Calculated properties

Task: estimate the r2SCAN result for the (001) surface of B20 NiSi in P213 (11.2 Å film).
Answer: E_vac − EF 4.78 eV
Measurements on NiSi (Pnma) find a work function of 4.84 eV.

Q: What does PBEsol give for orthorhombic Cd3S2Se in Imm2, no. 44?
A: The calculated electronic band gap is 0.73 eV.

Task: estimate the SCAN result for a (001)-oriented beta-TaNO surface (10.3 Å thin film) (remark: doubtful: it includes the strain energy of another functional's geometry).
Answer: surface energy γ 1.81 J/m^2

Q: What does PBEsol give for trigonal MgCdZn2S4 in P3m1, no. 156?
A: The unit cell dimension a is 3.911 Å, the lattice parameter c is 12.88 Å, the ρ_calc is 3.850 g/cm³, the avg. NN distance rNN is 2.361 Å and the minimum distance between any two atoms is 2.315 Å.

Q: What does LDA give for a neutral native Se interstitial (Se_i) in orthorhombic BiSeI (bismuth selenide iodide) in Pnma, no. 62 (pure-element reservoirs, 24-atom supercell) (remark: doubtful: it includes the strain energy of another functional's geometry)?
A: The E_form is 1.06 eV.

Q: What does PBE+D3(BJ) give for a sheet of TaIrS4 in Pmn21 (2 layers)?
A: The energy of cleavage is 0.52 J/m^2.

Task: estimate the PBE result for a neutral O vacancy defect (Va_O) (next to 2 Mn and 1 V) in orthorhombic MnVO4 in Pmn2_1, no. 31 (periodic cell with 24 atoms).
Answer: N(E) within ~0.4 eV of EF 0.396 states/eV per atom, spin polarization near EF 62.05 %, total spin magnetic moment of the cell 18 Bohr magnetons and largest on-site spin moment 2.789 Bohr magnetons

Q: What does PBE give for the (100) facet of tetragonal Bi2O2S (bismuth oxysulphide) in I4/mmm, no. 139 (7.6 Å thin film)?
A: The calculated electronic band gap is 1.70 eV.

Task: estimate the PBE+D3 result for the (110) surface of La3PTe2 in I4/mmm (12.7 Å film) (remark: doubtful).
Answer: D(EF) 0.344 states/eV per atom

Task: estimate the r²SCAN+rVV10 result for a Fe-on-Ni substitution (FeNi) in C16 Zr2Ni (1 out of 8).
Answer: N(E) within ~0.4 eV of EF 1.103 states/eV per atom

Q: What does PET-OMat-S (machine-learned potential) give for the (110) surface of Mg2AgZn in Fm-3m (7.0 Å film)?
A: The surface energy γ is 0.70 J/m^2.

Q: What does PBEsol give for an In-on-Ti substitution (InTi) (site 1 of 2) in orthorhombic HfWTi2O8 in Pmm2, no. 25 (1 out of 4) (remark: doubtful: the cells may differ in a second way, such as a distortion that only some of them made, so their differences needn't come from the stated change)?
A: The N(E) within ~0.4 eV of EF is 0.102 states/eV per atom.